| Compound | Space group | Method | Result |
|---|---|---|---|
| strontium manganese copper germanide Sr<sub>2</sub>MnCu<sub>3</sub>Ge<sub>4</sub> | P-4m2 | r2SCAN meta-GGA | mean net atomic charge of Sr from Bader analysis 1.38 e; mean net atomic charge of Mn from Bader analysis 0.52 e; mean net atomic charge of Cu from Bader analysis -0.26 e; mean net atomic charge of Ge from Bader analysis -0.62 e |
| magnesium platinum niobium oxide MgPtNbO<sub>6</sub> | P4<sub>2</sub>nm | r2SCAN meta-GGA | mean net atomic charge of Mg from Bader analysis 1.77 e; mean net atomic charge of Pt from Bader analysis 1.90 e; mean net atomic charge of Nb from Bader analysis 2.88 e; mean net atomic charge of O from Bader analysis -1.09 e |
| AgPdO2 | Pmmm | r2SCAN meta-GGA | mean net atomic charge of Ag from Bader analysis 0.86 e; mean net atomic charge of Pd from Bader analysis 0.95 e; mean net atomic charge of O from Bader analysis -0.90 e |
| CoO2 | C2/m | r2SCAN+U+rVV10 | mean net atomic charge of Co from Bader analysis 1.69 e; mean net atomic charge of O from Bader analysis -0.84 e |
| Y<sub>8</sub>CN<sub>3</sub> | R-3m | r2SCAN+rVV10 | mean net atomic charge of C from Bader analysis -2.46 e; mean net atomic charge of N from Bader analysis -2.08 e |
| C<sub>10</sub>H<sub>7</sub>N<sub>3</sub>O<sub>5</sub>Zn | Cc | r2SCAN+rVV10 | mean net atomic charge of Zn from Bader analysis 1.41 e; mean net atomic charge of C from Bader analysis 0.59 e; mean net atomic charge of O from Bader analysis -1.26 e; mean net atomic charge of N from Bader analysis -1.01 e; mean net atomic charge of H from Bader analysis 0.29 e |
| TaVRh | Amm2 | r2SCAN meta-GGA | mean net atomic charge of Ta from Bader analysis 0.78 e; mean net atomic charge of V from Bader analysis 0.51 e; mean net atomic charge of Rh from Bader analysis -1.29 e |
| Ca<sub>4</sub>Ga<sub>3</sub> intermetallic | R-3m | r2SCAN meta-GGA | mean net atomic charge of Ca from Bader analysis 1.28 e; mean net atomic charge of Ga from Bader analysis -1.71 e |